{"compound": "sinoite (disilicon dinitride oxide)", "system": "(010) surface plane, t_film = 8.3 Å", "method": "DFT (PBEsol)", "avg. NN distance r_NN [Å]": 1.649, "distance between the top and bottom atomic planes of the slab [Å]": 6.973, "smallest interatomic separation [Å]": 1.611}
{"compound": "(110)-oriented tetragonal ordered Ge0.5Si0.5O2 surface", "space_group": "I4_1md, #109", "system": "t_film = 6.5 Å", "method": "DFT (PBEsol)", "avg. NN distance r_NN [Å]": 1.766, "distance between the top and bottom atomic planes of the slab [Å]": 6.194, "smallest interatomic separation [Å]": 1.707}
{"compound": "Ga2AlAs3", "system": "(11-20)-oriented film, ~8 Å slab cut parallel to {110} of the cubic parent structure, with N occupying the outermost As sites", "method": "DFT (PBEsol)", "avg. NN distance r_NN [Å]": 1.967, "distance between the outermost atomic planes [Å]": 4.933, "substituent–host NN distance in the slab [Å]": 1.742}
{"compound": "MnZn", "space_group": "Pm-3m", "system": "(110) surface, 8.3 Å film", "method": "DFT (PBEsol)", "avg. NN distance r_NN [Å]": 2.561, "distance between the top and bottom atomic planes of the slab [Å]": 6.670, "smallest interatomic separation [Å]": 2.558}
{"compound": "(100)-oriented monoclinic cobalt monogermanide surface", "system": "t_film = 11.4 Å", "method": "DFT (PBEsol)", "avg. NN distance r_NN [Å]": 2.349, "distance between the top and bottom atomic planes of the slab [Å]": 10.06, "smallest interatomic separation [Å]": 2.287}
{"compound": "(010)-oriented monoclinic ordered In0.4Ga0.4Al0.2As surface", "space_group": "Cm, #8", "system": "t_film = 8.2 Å", "method": "DFT-LDA", "avg. NN distance r_NN [Å]": 2.460, "distance between the top and bottom atomic planes of the slab [Å]": 6.844, "smallest interatomic separation [Å]": 2.408}
{"compound": "(111)-oriented fluorite calcium fluoride surface", "system": "t_film = 12.7 Å", "method": "DFT (PBE)", "avg. NN distance r_NN [Å]": 2.381, "distance between the top and bottom atomic planes of the slab [Å]": 11.19, "smallest interatomic separation [Å]": 2.374}
{"compound": "W2SeTe3", "space_group": "C2/m", "system": "sheet, 1 layer", "method": "rev-vdW-DF2", "avg. NN distance r_NN [Å]": 2.641, "distance between the outermost atomic planes [Å]": 3.720, "a [Å]": 3.474, "unit-cell parameter b [Å]": 6.009}